First-principles data

r2SCAN run on rhombohedral Al2Cu3Te6 [R3] finished: ΔHf = -0.3 eV/atom
SevenNet-0 (machine-learned potential) run on tetragonal GeO8SiZr2 [I-4m2] finished: ΔHf = -2.8 eV/atom
r2SCAN run on Sr3CoC3PN2 [Pm] finished: ΔHf = -0.6 eV/atom
r2SCAN+rVV10 run on tetragonal Ag4AlAu5 [P4/mmm] (remark: doubtful: it includes the strain energy of another functional's geometry) finished: ΔHf = -0.1 eV/atom
r2SCAN+SOC run on Zr5Ru4Cu [P4/mmm] (remark: doubtful: it includes the strain energy of another functional's geometry) finished: ΔHf = -0.6 eV/atom
optB86b-vdW run on trigonal Pb3S2Se4Sn3 [P-3m1] (remark: doubtful: it includes the strain energy of another functional's geometry) finished: ΔHf = -0.6 eV/atom
revTPSS run on tetragonal Ag4AlCdIn2La2 [P4mm] (remark: doubtful: it includes the strain energy of another functional's geometry) finished: ΔHf = -0.2 eV/atom
MS-PBEl run on AgIn [P21/m] (remark: doubtful: it includes the strain energy of another functional's geometry) finished: ΔHf = 0.0 eV/atom
r2SCAN run on triclinic Cs2Hg3S8Sn2 [P-1] finished: ΔHf = -0.7 eV/atom
r2SCAN+D3(BJ) run on monoclinic F8SiZn2 [C2/m] finished: ΔHf = -2.9 eV/atom
PET-OMAD-S (machine-learned potential) run on tetragonal Br6Tl2W [I4/m] finished: ΔHf = -0.7 eV/atom
optB88-vdW run on monoclinic Pb4SSe4Sn [C2/m] (remark: doubtful: it includes the strain energy of another functional's geometry) finished: ΔHf = -0.7 eV/atom
HSE06 run on rhombohedral HgI2Mg [R-3m] finished: ΔHf = -0.9 eV/atom
r2SCAN run on monoclinic O3Se5Zr5 [Cm] finished: ΔHf = -2.2 eV/atom
LDA run on rhombohedral AlNaO6Pb2 [R3] finished: ΔHf = -1.8 eV/atom
LDA run on monoclinic F6MoZn [C2/m] (remark: doubtful: it includes the strain energy of another functional's geometry) finished: ΔHf = -2.5 eV/atom
r2SCAN run on tetragonal AlAu2Pd2 [I4/mmm] finished: ΔHf = -0.5 eV/atom
PBEsol run on Hf2ZrS4Se2 [Cm] (remark: doubtful: it includes the strain energy of another functional's geometry) finished: ΔHf = -1.5 eV/atom
LDA run on AgHg2InS4 [Cm] (remark: doubtful: it includes the strain energy of another functional's geometry) finished: ΔHf = -0.3 eV/atom
LDA run on orthorhombic CaSe3Sr2 [Cmcm] (remark: doubtful: it includes the strain energy of another functional's geometry) finished: ΔHf = -2.0 eV/atom
PET-MAD-S 1.6 (machine-learned potential) run on tetragonal AgPt5 [P4/mmm] finished: ΔHf = 0.0 eV/atom
SevenNet-l3i5 (machine-learned potential) run on Cd2Zn8Se7STe2 [C2] finished: ΔHf = -0.6 eV/atom
PET-OMAD-S (machine-learned potential) run on tetragonal Mo4Sc3 [I4/mmm] finished: ΔHf = 0.0 eV/atom
MACE-MPA-0 (machine-learned potential) run on orthorhombic AlAs3BGa [Imm2] finished: ΔHf = -0.1 eV/atom